First-principles data

Compound & Space group & Theory & CIELAB lightness & a* & Yellowness (b*) & CIE 1976 a,b chroma \\
\hline
orthorhombic TaNbNi & Fddd & r2SCAN & 81 & 0.00 & 2 & 2 \\
hexagonal Y$_3$PtIn$_3$Ge$_2$ & P-62m & r2SCAN & 77 & 0.00 & -3 & 3 \\